At the r2SCAN+rVV10 with HSE06 band edges level, P4/nmm LaCuOS(001) on Pnma Sr2Sn(001) shows a VBM of LaCuOS relative to Sr₂Sn of -0.883 eV and a CBM of LaCuOS relative to Sr₂Sn of 1.45 eV.